Simulation summary

Task: estimate the r2SCAN on HSE06 geometries result for substitutional tantalum on the silicon site in 4H-silicon carbide (space group No. 186) (4H polytype, charge -1, spin 1, on the quasi-cubic site of Si, about C3v symmetry, nucleus: Si with 4 C at 1.86 to 1.91 Å, 3.31 Å from the atom with the most spin, mean of 3 alike) (remark: the isotropic part lacks core polarization).
Answer: isotropic ²⁹Si hyperfine coupling a -23.1 MHz and axial ²⁹Si hyperfine coupling b (A∥ = a + 2b) -0.72 MHz